* BaMnF6 (space group R-3m): r2SCAN+U mean Bader charge (Ba) 1.79 e, mean Bader charge (Mn) 2.27 e, mean Bader charge (F) -0.68 e
* ZrSe2I2 (space group C2/m, no. 12): hybrid DFT (HSE06) calculated band gap 1.91 eV
* Ga3CuPd4Ba2 (space group P-4m2, no. 115): DFT (r2SCAN) shear modulus 18.3 GPa, Young's modulus 50.8 GPa, Poisson ratio 0.39, density 7.74 g/cm³, hydrostatic bulk modulus 77.2 GPa, universal anisotropy index 0.97
* TlAg5Te4 (space group Immm): r2SCAN+rVV10 nearest neighbours (Ag–Te) 2.77 Å, nearest neighbours (Tl–Te) 3.24 Å
* ZnIrZr2 (space group Amm2, no. 38): DFT (r2SCAN) resistivity times mean free path along worst axis 44.3 ×10⁻¹⁶ Ω m²
* RhBiSr3O6 (space group R-3c, no. 167): DFT (r2SCAN) energy above hull 0.0 meV/atom, cohesive energy 4.96 eV/atom, density 6.92 g/cm³, formation energy with spin-orbit coupling -2.183 eV/atom
* Cs2KAg3As2 (space group R-3m): r2SCAN+rVV10 mean Bader basin volume (Cs) 36.3 Å³, mean Bader basin volume (K) 25.9 Å³, mean Bader basin volume (Ag) 26.5 Å³, mean Bader basin volume (As) 36.0 Å³
* SnAg2Ca (space group Pmmn, no. 59): DFT (r2SCAN) mean Bader charge (Ca) 1.39 e, mean Bader charge (Ag) -0.43 e, mean Bader charge (Sn) -0.54 e
* NiKCs2F6 (space group I4/mmm, no. 139): r2SCAN+U quadrupole coupling size (K) 1.71 MHz, highest NQR line (K) 0.853 MHz, field gradient Vzz (Ni) 15.6 ×10²¹ V/m², field gradient's asymmetry (Ni) 0.00, quadrupole coupling size (Ni) 61.0 MHz, highest NQR line (Ni) 30.5 MHz
* CuGe12Si16P3 (space group P1): DFT (r2SCAN) mean Bader charge (Cu) 0.04 e, mean Bader charge (Ge) -0.14 e, mean Bader charge (Si) 0.26 e, mean Bader charge (P) -0.83 e
* PdNi3CaB (space group P6/mmm, no. 191): DFT (r2SCAN) quadrupole coupling size (Pd) 85.3 MHz, highest NQR line (Pd) 25.6 MHz, field gradient Vzz (B) -0.57 ×10²¹ V/m², field gradient's asymmetry (B) 0.00, quadrupole coupling size (B) 0.558 MHz, highest NQR line (B) 0.279 MHz
* Sr2BiSb2 (space group Immm): r2SCAN+rVV10 electrons per atom (filled shells, Sb 5p) 4.1, band centre from the Fermi level (filled shells, Sb 5p) -2.23 eV
* MgBa2S3 (space group Pnma, no. 62): r2SCAN+rVV10 electron density of states mass 0.50 m_e, effective density of conduction states at 300 K 9e+18 per cm³, distance to the next conduction band 0.21 eV, hole mass 1.4 m_e, hole density of states mass 1.7 m_e, effective density of valence states at 300 K 5.4e+19 per cm³
* AuTeSe (space group P2/c, no. 13): r2SCAN+rVV10 electrons per atom (filled shells, Se 4p) 4.4, band centre from the Fermi level (filled shells, Se 4p) -3.72 eV
* PtMnI6 (space group P-31m, no. 162): hybrid DFT (HSE06) sizes of the largest moments within atomic spheres (Mn) 4.58 μB
* Ga2Ag2TeS3 (space group C2, no. 5): GW (G0W0 from r2SCAN) calculated band gap 2.00 eV
* C36H42Cr (space group C2): r2SCAN+rVV10 elastic constant (C44) 6.8 GPa, elastic constant (C55) 4.6 GPa, elastic constant (C66) 7.1 GPa, elastic constant (C15) 0.9 GPa, elastic constant (C25) -1.8 GPa, elastic constant (C35) -4.7 GPa
* Mo2ZrO8 (space group P-3m1, no. 164): DFT (r2SCAN) mean Bader basin volume (Zr) 10.2 Å³, mean Bader basin volume (Mo) 11.1 Å³, mean Bader basin volume (O) 18.4 Å³
* Sn2NiTi8 (space group Cm, no. 8): DFT (r2SCAN) mean Bader basin volume (Ti) 14.4 Å³, mean Bader basin volume (Ni) 19.7 Å³, mean Bader basin volume (Sn) 27.7 Å³
* ErNdSe3 (space group Cmcm, no. 63): r2SCAN+rVV10 electron mass (along a) 0.39 m_e, electron mass (along c) 0.63 m_e, electron mass (along b) 0.81 m_e
* AlMgLaCa (space group F-43m, no. 216): DFT (r2SCAN) states at the Fermi level 0.41 per eV per atom
* Ir5Rh7 (space group Cmmm, no. 65), recoil-free γ-ray resonance absorption by iridium-193: DFT (r2SCAN) mean isomer shift against Ir metal 0.47 mm/s
* C10H24N2O4 (space group C2/m): r2SCAN+rVV10 quadrupole coupling size (N) 1.20 MHz, highest NQR line (N) 0.915 MHz
* Co2La (space group P6/mmm, no. 191): DFT (r2SCAN) electrons per atom (filled shells, La 5d) 2.3, band centre from the Fermi level (filled shells, La 5d) -2.22 eV, electrons per atom (filled shells, La 4f) 0.2, band centre from the Fermi level (filled shells, La 4f) -1.64 eV, electrons per atom (filled shells, Co 3d) 7.8, band centre from the Fermi level (filled shells, Co 3d) -2.32 eV
* Mo3W3V2 (space group Immm, no. 71): DFT (r2SCAN) interband ε2 (3 eV) 22, interband ε2 (5 eV) 20
* Rb2OsF8 (space group Imm2): DFT (r2SCAN) distance to the next valence band 2.18 eV
* Mg5In6 (space group P-1): DFT (r2SCAN) shear modulus 17.6 GPa, Young's modulus 46.6 GPa, Poisson ratio 0.33, density 5.11 g/cm³, hydrostatic bulk modulus 44.5 GPa, universal anisotropy index 0.29
* Sc3P2Se (space group I4/mmm): DFT (r2SCAN) calculated band gap 0.00 eV
* Ti2Co3Ni3 (space group Pmmm): DFT (r2SCAN) interband ε2 (0.5 eV) 29, interband ε2 (0.75 eV) 24, interband ε2 (1 eV) 26, interband ε2 (1.25 eV) 29, interband ε2 (1.5 eV) 42, interband ε2 (2 eV) 54
* Ni3Ba2O8 (space group C2/m, no. 12): r2SCAN+U electron density of states mass 7.1 m_e, effective density of conduction states at 300 K 4.7e+20 per cm³, distance to the next conduction band 0.05 eV, hole mass 3.7 m_e, hole density of states mass 6.3 m_e, effective density of valence states at 300 K 3.9e+20 per cm³
* CaMnCoAs2 (space group Cm): DFT (r2SCAN) bulk modulus 56 GPa
* SnPtTa6 (space group Pm-3, no. 200): DFT (r2SCAN) (remark: metallic, and in good metals electrons carry most of the heat) bulk over shear modulus 2.61, longitudinal sound speed 4.44 km/s, transverse sound speed 2.24 km/s, mean sound speed 2.51 km/s, Debye temperature 286 K, minimum lattice thermal conductivity 0.73 W/(m K)